Formula & Case & Method & Remark & Result \\
\hline
InGaZnO$_{4}$ in the amorphous phase & O atom (of a hydroxyl; neighbours Ga at 2.02 Å (which has 5 O), In at 2.28 Å (6 O), In at 2.33 Å (5 O); H at 0.983 Å; 0.98 Å from the defect) at interstitial H (charge +1; as a hydroxyl; nearest metals In at 2.5 Å, In at 2.7 Å, In at 2.7 Å, Ga at 2.7 Å and Ga at 2.8 Å), spectral broadening 1 eV, measured ZnO peak used as the energy calibration standard & r²SCAN with half a core hole & such values missed their lab check; a learned potential made the glass & onset energy of the oxygen K-edge NEXAFS spectrum at the 0.25 Mb level 533.43 eV; intensity-weighted mean energy of the O K-edge absorption (528–548 eV) 539.96 eV; photon energy of the 1st of 3 absorption maxima at the oxygen K edge 535.0 eV; O K-edge photoabsorption peak location (no. 2 of 3) 539.2 eV; O K-edge photoabsorption peak location (no. 3 of 3) 543.6 eV \\
NiI adsorbate on Ni(111) & - & RPBE//rev-vdW-DF2 & the same calculation in rev-vdW-DF2 missed its lab check & E$_{f}$ [reference phases: Ni(s), HI(g), H$_{2}$(g)] -0.46 eV \\
gaseous BHI⁺ & singlet, cation of: hydridoiodoboron & ωB97X-D3(BJ) & - & net atomic charge of boron in the Hirshfeld scheme 0.42 e; net atomic charge of hydrogen in the Hirshfeld scheme 0.07 e; net atomic charge of iodine in the Hirshfeld scheme 0.51 e \\
bare Mo(110) & reaction MoO2Cl2 → MoO2Cl* + Cl* at a full inhibitor layer of hexanethiol (bound by HexSH → C6H13* + S* + ½ H2; 2.6 per nm²), less one molecule per cell,, 1.54 nm² cell & optB88-vdW//r²SCAN+rVV10 & not checked against measurements & reaction energy from the separated reactants to the adsorbed products -4.39 eV \\
regular-density glassy SiO$_{2}$ (structure created by bond switching) & one N2 molecule & r²SCAN on r²SCAN+rVV10 geometries & the same calculation in r2SCAN+rVV10 missed its lab check on average over such films; the glass is a bond-switching model; in some cells the top is approximate, as no saddle converged & permeation energy barrier ΔE$_{perm}$ (top of the easiest pathway through the glass, with the free gas as zero), median value for 5 cells 0.99 eV; diffusion energy barrier ΔE$_{diff}$ (top of the easiest pathway through the glass, with the lowest-energy site as zero), median value for 5 cells 1.01 eV \\
diamond cubic Si & Ge–vacancy complex (Ge$_{\mathrm{Si}}$–Vac$_{\mathrm{Si}}$), charge 0, atom: Ge with 3 Si at 2.40 to 2.52 Å, part of the defect & r²SCAN ΔSCF & such values missed their lab check; the ground state's spin is unsure; one k-point can split like atoms by about 0.3 eV & Ge 2p initial-state CLS vs. Ge_Si (q = 0) 0.05 eV \\
stepped Ru(10-15) with one Ru atom at a depth of 2.3 Å replaced by Al & - & rev-vdW-DF2 & - & height of the aluminum atom over the uppermost atoms of the pristine surface -2.35 angstrom; off-site displacement of Al 0.06 angstrom; shortest d(Al–Ru) 2.55 angstrom; QTAIM charge of Al 1.94 e; Δr$_{max}$ (host atoms) 0.09 angstrom \\
a-Si$_{3}$N$_{4}$ surface bearing 4.3 NH$_{2}$ groups and 4.3 NH groups per nm² & tetrakis(dimethylamido)hafnium adsorbed on a full inhibitor layer of butanoic acid (bound by nPrCOOH + NH2* → C4H7O2* + NH3; 4.3 per nm²), less one molecule per cell,, 1.16 nm² surface unit cell & transition-state theory on rev-vdW-DF2//r²SCAN+rVV10 & not checked against measurements; one patch of a glass that a learned potential made; the slab has a lower form; with estimated vibrations & log10 k$_{des}$ (k$_{des}$ in s⁻¹) for desorption of the intact molecule at 150 °C 12.5 \\
a free-standing (101) film of 8 cation layers cut from polar orthorhombic (Pca21) HfO2 & polar axis c, with 3 HCl taken up on each face per 36 Å² cell, faces named by its polarization as cut & one-shot HSE06 on r²SCAN+rVV10 orbitals and geometries & not checked against measurements; the film left that phase as it relaxed, and what it became depends on the search & surface excess energy per unit area relative to the parent crystal and gaseous HCl at 0 K, averaged over both sides -0.117 J m-2; E$_{rel}$ w.r.t. monoclinic P21/c bulk and HCl(g) at 0 K 38.7 meV per cation; E$_{ads}$ per HCl on the clean slab (negative if exothermic) -1.551 eV \\
bare α-Al2O3(0001) & surface Al atom (bonded to 3 O, and to C of the adsorbate; 0.5 Å above the adsorbate-free surface's top heavy atom) beside reacted AlMe2(OiPr) (split into C4H10AlO (on Al and O) and CH3 (on Al)), coverage 0.73 per nm² & r²SCAN+rVV10 & other products may be lower & distance from Al to its nearest bonded O neighbour 1.74 angstrom; maximum Al–O bond length 1.84 angstrom; substrate–adsorbate bond distance d(Al–C) 2.00 angstrom \\
amorphous In-Ga-Zn oxide (In:Ga:Zn = 2:1:2) & Zn atom (bonded to 4 O at 1.90 to 2.06 Å), defect-free, quenched sample 4 & HSE06 on r²SCAN geometries & such values missed their lab check; a learned potential made the glass & ⁶⁷Zn quadrupolar coupling constant C_Q 20.5 MHz \\
Pt(CH$_{2}$CHCH$_{2}$)* → Pt(CH$_{2}$CHCH)* + H* on Pt(111) & - & rev-vdW-DF2 & this method puts whole depositions too far uphill & reaction energy at infinite separation of the adsorbed species 0.24 eV \\